Formula & Space group & Case & Method & Remark & Result & expt. \\
\hline
TiMoZn4 & F-43m & - & DFT-r2SCAN & - & dimensionless electron–phonon coupling λ_el-ph 0.267; electron mean free path (EMFP) at 300 K 5.290 nm & - \\
body-centered cubic molybdenum & - & - & DFT-r2SCAN & doubtful: two programs disagree under PBEsol & dimensionless electron–phonon coupling λ_el-ph 0.419 & electron–phonon coupling constant = 0.41 (bcc) \\
ZrTiSi2 & P2_1/m & - & DFT-r2SCAN & - & dimensionless electron–phonon coupling λ_el-ph 0.139; electron mean free path (EMFP) at 300 K 14.90 nm & - \\
La2Cu3Ge & Pmm2 & using the La2Zn3Ge cell parameters & DFT-r2SCAN & - & dimensionless electron–phonon coupling λ_el-ph 0.541; electron mean free path (EMFP) at 300 K 4.103 nm & - \\
YRu2RhB2 & Cmmm & - & DFT-r2SCAN & - & dimensionless electron–phonon coupling λ_el-ph 0.601; electron mean free path (EMFP) at 300 K 4.062 nm & - \\
V2NbSb & Ama2 & - & DFT-r2SCAN & doubtful & dimensionless electron–phonon coupling λ_el-ph 0.397; electron mean free path (EMFP) at 300 K 3.206 nm & - \\
TiW & Amm2 & - & DFT-r2SCAN & - & dimensionless electron–phonon coupling λ_el-ph 0.509; electron mean free path (EMFP) at 300 K 4.329 nm & - \\
HfTi2AlC4 & Pmmm & using the HfZr2AlC4 cell parameters & DFT-PBEsol & - & dimensionless electron–phonon coupling λ_el-ph 0.701; electron mean free path (EMFP) at 300 K 3.251 nm & - \\